1. bare Ru(10-10) surface, ordered monolayer of the amine C6H7N (R-NH2 → RNH2*, R = phenyl), Γ = 3.49 molecules nm⁻², 2/cell: rev-vdW-DF2 (remark: this kind of calculation missed its lab check; such changes were mostly too negative; a ring has leant over, and binds through its carbons) change in work function on coating -2.01 eV
2. bare tetragonal SrTiO3(001), SrO-ended, ordered monolayer of the thiol C18H38S (R-SH → RS* + H*, R = octadecyl, H* on a surface anion), Γ = 4.95 molecules nm⁻², 3/cell: rev-vdW-DF2 (remark: this kind of calculation missed its lab check; such changes were mostly too negative; protons moved, so the layer isn't quite the equation's product) change in work function on coating (the step in the vacuum level, with no band bending) 1.89 eV
3. bare (100) surface of TiN, ordered monolayer of the phosphonic acid C7H9O3P (R-PO(OH)2 → RPO3H* + ½ H2, R = benzyl), Γ = 3.2 molecules nm⁻², 2/cell: r2SCAN+rVV10 on rev-vdW-DF2 geometries (remark: this kind of calculation missed its lab check; such changes were mostly too negative) change in work function on coating 0.60 eV
4. bare W(110) surface, ordered monolayer of the carboxylic acid C11H5F17O2 (R-COOH → RCOO* + ½ H2, R = 1H,1H,2H,2H-perfluorodecyl), Γ = 2.83 molecules nm⁻², 1/cell: BEEF-vdW on rev-vdW-DF2 geometries (remark: this kind of calculation missed its lab check; such changes were mostly too negative; a carboxylate has bent over, and binds through its carbon too) change in work function on coating 0.64 eV
5. clean hexagonal La2O3(0001) slab, ordered monolayer of the thiol C10H5F17S (R-SH → RS* + H*, R = 1H,1H,2H,2H-perfluorodecyl, H* on a surface anion), Γ = 3.74 molecules nm⁻², 2/cell: rev-vdW-DF2 (remark: this kind of calculation missed its lab check; such changes were mostly too negative; includes a rearrangement of the surface) change in work function on coating (the step in the vacuum level, with no band bending) 1.31 eV
6. bare Nb(110), ordered monolayer of the amine C4H11N (R-NH2 → RNH2*, R = butyl), 5.21 molecules per nm², 2 per cell: optB88-vdW on rev-vdW-DF2 geometries (remark: this kind of calculation missed its lab check; such changes were mostly too negative; noisy by about 0.05 eV) change in work function on coating -2.79 eV
7. clean wurtzite ZnO(10-10), ordered monolayer of the carboxylic acid C7HF5O2 (R-COOH → RCOO* + H*, R = pentafluorophenyl, H* on a surface anion), Γ = 2.98 molecules nm⁻², 1/cell: BEEF-vdW on rev-vdW-DF2 geometries (remark: this kind of calculation missed its lab check; such changes were mostly too negative) change in work function on coating (the step in the vacuum level, with no band bending) 0.17 eV
8. bare Ni(111), ordered monolayer of the alkyne C8H6 (R-C≡CH → RCC* + ½ H2, R = phenyl), 3.21 molecules per nm², 1 per cell: optB88-vdW on rev-vdW-DF2 geometries (remark: this kind of calculation missed its lab check; such changes were mostly too negative; noisy by about 0.05 eV) change in work function on coating -1.20 eV
9. bare GaN(10-10), ordered monolayer of the carboxylic acid C13H10O2 (R-COOH → RCOO* + H*, R = biphenyl-4-yl, H* on a surface anion), 3.04 molecules per nm², 1 per cell: BEEF-vdW on rev-vdW-DF2 geometries (remark: this kind of calculation missed its lab check; such changes were mostly too negative) change in work function on coating (the step in the vacuum level, with no band bending) -1.44 eV
10. bare (110) surface of NiAl, ordered monolayer of the phosphonic acid C6H2F5O3P (R-PO(OH)2 → RPO3H* + ½ H2, R = pentafluorophenyl), Γ = 3.46 molecules nm⁻², 2/cell: BEEF-vdW on rev-vdW-DF2 geometries (remark: this kind of calculation missed its lab check; such changes were mostly too negative) change in work function on coating -0.28 eV
11. bare Ag(111) surface, ordered monolayer of the amine C4H11N (R-NH2 → RNH2*, R = butyl), Γ = 5.56 molecules nm⁻², 2/cell: r2SCAN+rVV10 on rev-vdW-DF2 geometries (remark: this kind of calculation missed its lab check; such changes were mostly too negative; not every molecule is bonded to the surface) change in work function on coating -1.83 eV
12. bare Au(111), ordered monolayer of the alcohol C18H38O (R-OH → RO* + ½ H2, R = octadecyl), 3.92 molecules per nm², 2 per cell: BEEF-vdW on rev-vdW-DF2 geometries (remark: this kind of calculation missed its lab check; such changes were mostly too negative; without the herringbone reconstruction) change in work function on coating -0.61 eV
13. bare monoclinic ZrO2(-111), ordered monolayer of the carboxylic acid C12H24O2 (R-COOH → RCOO* + H*, R = undecyl, H* on a surface anion), 4.51 molecules per nm², 2 per cell: BEEF-vdW on rev-vdW-DF2 geometries (remark: this kind of calculation missed its lab check; such changes were mostly too negative) change in work function on coating (the step in the vacuum level, with no band bending) -1.13 eV
14. bare Ir(111) surface, ordered monolayer of the carboxylic acid C8H8O2 (R-COOH → RCOO* + ½ H2, R = benzyl), Γ = 3.93 molecules nm⁻², 2/cell: r2SCAN+rVV10 on rev-vdW-DF2 geometries (remark: this kind of calculation missed its lab check; such changes were mostly too negative) change in work function on coating -1.81 eV
15. bare α-Al2O3(1-102), ordered monolayer of the sulfonic acid C12H26O3S (R-SO3H → RSO3* + H*, R = dodecyl, H* on a surface anion), 2.74 molecules per nm², 2 per cell: rev-vdW-DF2 (remark: this kind of calculation missed its lab check; such changes were mostly too negative) change in work function on coating (the step in the vacuum level, with no band bending) -0.73 eV
16. Si(111), with one OH on each top Si atom, ordered monolayer of the silanetriol C18H40O3Si (O-H* + R-Si(OH)3 → O-Si(OH)2R* + H2O, R = octadecyl), Γ = 3.13 molecules nm⁻², 2/cell: rev-vdW-DF2 (remark: this kind of calculation missed its lab check; such changes were mostly too negative; the silanes aren't cross-linked) change in work function on coating (the step in the vacuum level, with no band bending) 0.01 eV